Simulation summary

Calculations on monoclinic Sc4GeTe2Se (space group P2/m) with r²SCAN yield a G of 48.0 GPa, an elastic modulus (E) of 118 GPa, a Poisson's ratio of 0.23, a mass density of 5.27 g/cm3, a bulk modulus under hydrostatic loading of 74.0 GPa and an AU of 0.52.

Calculations on rhombohedral AgCuPd2Sc4 (space group R-3m) with r²SCAN yield a Sc-3d N(EF) per eV per Sc atom of 0.81, a Pd-4d N(EF) per eV per Pd atom of 0.19, a Cu-3d N(EF) per eV per Cu atom of 0.11 and an Ag-4d N(EF) per eV per Ag atom of 0.082.

Calculations on monoclinic CdPbOCl2 (space group P21/c) with r²SCAN yield an electron effective mass of 0.83 mₑ.

Calculations on Ba7Ga(BO3)6 (space group R-3) with r²SCAN yield an elastic stiffness C15 of 1.1 GPa.